[r2SCAN+rVV10] bare Ru(0001), reaction HfCl4 → HfCl3* + Cl* at a full inhibitor layer of benzaldehyde (bound by benzaldehyde → C7H5O* + ½ H2; 2.5 per nm²), 1.57 nm² cell (remark: the inhibitors move aside, over an unknown barrier): Bader charge of the reacting Ru atom at the transition state = 0.21 e, Bader charge of the reacting Hf atom at the transition state = 2.44 e, Bader charge of the reacting Cl atom at the transition state = -0.52 e